First-principles data

compound & space group & system & method & remark & result \\
\hline
electron-impact ion-pair formation from gas-phase AsHBr giving AsBr⁺ and H⁻ & - & - & PBE0-D3(BJ)//ωB97X-D3(BJ) & not checked against measurements & thermochemical threshold energy at 0 K 10.88 eV \\
gas-phase reaction Si(CH3)3(NHSi(CH3)3) + B(OH)(OSiH3)2 → Si(CH3)3(OB(OSiH3)2) + Si(CH3)3(NH2) & - & second reactant: a molecular model of boron's hydroxyl; surface modeled: silica & r2SCAN-D4//ωB97X-D3(BJ) & not checked against measurements & activation enthalpy at 298 K (from separated reactants, singlet path) 68.3 kJ/mol \\
ionizing electron–Pt(CO)$_{2}$(OH$_{2}$) collision producing Pt(CO)$_{2}$ + H$_{2}$O⁺ + 2e in the gas phase & - & - & CCSD(T)//ωB97X-D3(BJ) & not checked against measurements & thermochemical threshold energy at 0 K 12.58 eV \\
OH-terminated amorphous InGaZnO$_{4}$ (6.9 OH nm⁻²) & - & C atom (bonded to H, 2 C and Mg; C-C 1.42 Å, C-Mg 2.34 Å; one of 5 alike) of intact adsorbed MgCp2, θ = 0.86 nm⁻² & r2SCAN+rVV10 & one small patch, and a learned potential made the glass; the surface is metastable, as it has a lower form; partly dissociated, with a bond stretched by over 18%; a bond of the surface opens & bond length C-H 1.08 Å; height above the adsorbate-free surface's top heavy atom 2.4 Å \\
pristine Co(0001) & - & butanethiol adsorbed, 0.84 nm² supercell & r2SCAN+rVV10 & - & molecular adsorption energy (negative if bound) -1.60 eV \\
cubic scandium trialuminide (210) & Pm$\bar{3}$m & outer planes as cut: Al2/AlSc/Al2/AlSc at depths of 0.0/0.9/1.8/2.7 Å & optB88-vdW//rev-vdW-DF2 & not checked against measurements & work function 4.7 eV \\
electron-impact ion-pair formation from gas-phase BH$_{3}$(NH$_{3}$) giving BH$_{2}$(NH$_{3}$)⁺ and H⁻ & - & - & PBE0-D3(BJ)//ωB97X-D3(BJ) & not checked against measurements & thermochemical threshold energy at 0 K 9.34 eV \\
reaction 2 NH* → NH2* + N* on Hf/N-terminated HfN(100) & - & - & harmonic transition-state theory on optB88-vdW//rev-vdW-DF2 & the same calculation in rev-vdW-DF2 missed its lab check on barriers; the program warned about an electronic state; a lower minimum lies just before the saddle & log10 of the forward rate constant in s⁻¹ (200 °C, per site at unit coverages) 3.9; log10 of the forward rate constant in s⁻¹ (300 °C, per site at unit coverages) 5.3; log10 of the forward rate constant in s⁻¹ (400 °C, per site at unit coverages) 6.2 \\
amorphous 1:3:2 indium-gallium-zinc oxide & - & Ga atom (bonded to 4 O; 3.94 Å from the defect) at an O vacancy holding one H (charge -1; as H on metal; the missing O was bonded to 1 In and 2 Ga; nearest metals Ga at 1.8 Å, Ga at 2.0 Å, Ga at 2.8 Å, In at 3.0 Å and Zn at 3.3 Å) & HSE06 on r2SCAN geometries & such values missed their lab check; a learned potential made the glass; metals trap two of the electrons, and in HSE06 such forms are almost never as stable as charge +1; includes a lasting rearrangement of the glass & quadrupole coupling C_Q of ⁷¹Ga 6.6 MHz \\
polar Pca2₁ Hf$_{0.5}$Zr$_{0.5}$O$_{2}$ containing Be on 3.12% of cation sites together with compensating O-site vacancies on 1.56% of O sites & - & fully relaxed, single Zr$_{16}$Hf$_{15}$BeO$_{63}$ SQS & r2SCAN+rVV10 & not checked against measurements & lattice constant a 5.244 Å; lattice constant b 5.038 Å; lattice constant c 5.080 Å \\
2H-aluminium nitride & - & O$_{N}$–v$_{Al}$ center, charge +1, spin 3/2, about Cs symmetry, nucleus: Al with 4 N at 1.87 to 1.89 Å, 1.89 Å from the atom with the most spin, mean of 2 alike & HSE & a state with opposed spins is lower; the ground state is unsure & quadrupole coupling eQVzz/h of ²⁷Al 4.17 MHz; field-gradient asymmetry η 0.09; net spin on the atom (in its Voronoi cell) 0.000 electrons; net s spin on the atom (in its PAW sphere) -0.003 electrons; net p spin on the atom (in its PAW sphere) -0.006 electrons; net d spin on the atom (in its PAW sphere) 0.004 electrons \\
beta-trisilicon tetranitride & - & Si$_{N}$–O$_{i}$ center, charge 0, spin 1/2, on the N site with 3 Si at a mean 1.74 Å, about C1 symmetry, nucleus: Si with 3 N at 1.75 to 1.78 Å and 1 Si at 2.27 Å, 2.27 Å from the atom with the most spin & PBEsol on HSE06 geometries & this charge is never the stable one & net spin on the atom (in its Voronoi cell) 0.009 electrons \\